Calculated properties

[SevenNet-l3i5 (machine-learned potential)] tetragonal Fe4Ga3Ge (space group P4/mmm, No. 123): lowest optical phonon at the zone centre (negative if imaginary) = 83.11 cm⁻¹
[DFT (PBEsol)] tetragonal AgInSnS4 (space group I-4, No. 82): lowest optical phonon at the zone centre (negative if imaginary) = 52.18 cm⁻¹
[DFT (PBEsol)] antifluorite dipotassium telluride, +3% uniaxial strain along [001] (remark: without LO-TO splitting): highest zone-center phonon = 111 cm⁻¹
[HSE06 hybrid DFT] Sb2O3 (space group P31c): lowest optical phonon at the zone centre (negative if imaginary) = 46.19 cm⁻¹
[CAM-B3LYP] cubic CdZnIn4O8 (space group F-43m, No. 216): computed smallest direct gap = 5.758 eV
[r2SCAN meta-GGA] SrSbAsO6 (space group P312): lattice constant a = 5.088 Å, lattice constant c = 5.420 Å, density = 5.196 g/cm³, mean distance to the nearest neighbour = 1.940 Å
[r2SCAN meta-GGA] monoclinic Y2ScAu3O6 (space group C2/m, No. 12) (remark: doubtful): hole mass (harmonic mean over directions) = 0.516 m_e
[RPA@r2SCAN] hexagonal Ti2S (space group P63/mmc, No. 194): formation energy = -1.12 eV per atom